Simulation summary

Sr at the Y position in YB6 in Pm-3m (1 in every 8 substituted) was studied in DFT-r2SCAN, where its density of electronic states g(E) within roughly 0.4 eV on either side of the Fermi level equals 0.114 states/eV per atom. A neutral S vacancy in CdMgSSe in R3m (28-atom cell) was studied in DFT-PBE, where its average outward displacement of the defect's nearest neighbors equals -0.281 Å and its maximum host-atom displacement equals 0.492 Å. Nb3InN4 in Pm-3m was studied in DFT-PBEsol, where its mass per unit volume equals 8.433 g/cm^3, its average nearest-neighbour interatomic distance equals 2.228 Å, its unit-cell edge length a equals 4.457 Å, its mean bond length at the In site for 6-fold coordination equals 2.228 Å and its mean bond length at the Nb site for 6-fold coordination equals 2.228 Å. Cd at the Ga position in GaAlAsBi in R3m (1 in every 7 substituted) was studied in DFT-PBEsol, where its energy of substitution equals 0.48 eV. Measurements on TiS2 (P-3m1) find a = 3.412, c = 5.695 Å. Within r2SCAN+D3(BJ), 1T-TiS2 in P-3m1 is found to have a unit-cell edge length a of 3.403 Å and a lattice constant c of 5.685 Å. SrBaF2Cl2 in Imma was studied in SevenNet-l3i5+D3(BJ) (machine-learned potential), where its GH equals 19.28 GPa, its isotropic Young's modulus in the Voigt–Reuss–Hill (VRH) scheme equals 50.79 GPa, its highest Gamma-point phonon wavenumber of the calculated cell equals 309.2 cm-1, its ΔH_mix relative to BaFCl (P4/nmm) and SrFCl (P4/nmm) equals 12.25 meV per atom, its Voigt-Reuss-Hill Poisson ratio ν_VRH equals 0.317 and its polycrystalline longitudinal sound velocity equals 4.117 km s⁻¹. Within rSCAN, TiVZrHfO8 in Cmm2 is found to have a magnetic moment of 0.08 μB per atom. Within EAM (force field), a (010)-oriented surface of Ag2W3 in Fmmm (4.4 Å thick layer) is found to have an E_surf of 1.76 J/m².